Computed values

HSE06 predicts that the (10-10) surface of CsNiI3 (P63/mmc) (20.5 Å film) (remark: not the ground state) has a total magnetic moment per atom of 0.4 μ_B/atom.

r2SCAN gives a sheet of β-H2CoO2 (3 layers) a total magnetic moment per atom of 0.6 μ_B/atom.

mBEEF gives tetragonal YMn2B2(1 0 0) surface (No. 139) (6.9 Å film) a total magnetic moment per atom of 0.9 μ_B/atom.

r2SCAN+rVV10 predicts that tetragonal Sc3CoIn2(1 1 0) surface (No. 123) (4.5 Å film) has a total magnetic moment per atom of 0.0 μ_B/atom.

r2SCAN gives CoNi2Cu2 (P-3m1) a total magnetic moment per atom of 0.6 μ_B/atom.

HSE06 predicts that tetragonal BaMnPF(1 0 0) surface (No. 129) (7.9 Å film) has a total magnetic moment per atom of 1.1 μ_B/atom.

BEEF-vdW gives a (100) film of Mn2Pt5Zn (about 8 Å thick ({110} on the underlying cubic axes)) a total magnetic moment per atom of 1.1 μ_B/atom.

PBEsol gives monoclinic nickel(II) metavanadate (NiV2O6) (No. 15) a total magnetic moment per atom of 0.2 μ_B/atom.

PBEsol gives orthorhombic HfIrCoIn (No. 44) a total magnetic moment per atom of 0.3 μ_B/atom.

PBEsol gives orthorhombic IrNi5Cu2 (No. 71) a total magnetic moment per atom of 0.1 μ_B/atom.

PBEsol predicts that cubic ScTiCo2 (No. 225) has a total magnetic moment per atom of 0.2 μ_B/atom.

r2SCAN gives rhombohedral SrRhF6(11-20) surface (No. 166) (7.2 Å film) a total magnetic moment per atom of 0.1 μ_B/atom.